Simulation summary

compound; symmetry; method; incompressibility [GPa]
MnMoO4; P-1, #2; r2SCAN+U; 73
FeZr31N32; Pm-3m, #221; r2SCAN; 262
FeB-type TiSi; -; r2SCAN; 155
FePdSb6; Pn-3, #201; r2SCAN; 89
Cu2HgSiTeS3; Cm, #8; r2SCAN; 69
CaFe5As3; P2_1/m, #11; r2SCAN; 104
Cd3SiO5; P4/nmm, #129; r2SCAN; 140
Y5Bi3; Pnma; r2SCAN; 61
HfMoTc; Cmcm; r2SCAN; 218
Zn2FeInTi2(PO4)6; R3, #146; r2SCAN+U; 137
Ge2Te3; P1, #1; r2SCAN; 9
Ba4Cr2WMoO12; R-3m, #166; r2SCAN; 164
Zr2CBi; P6_3/mmc, #194; r2SCAN; 128
Ga4Te5S; Pmm2, #25; r2SCAN+rVV10; 30
NiV2O6; P-1; r2SCAN+rVV10; 118
Re3Se4Cl; P-1; r2SCAN+rVV10; 37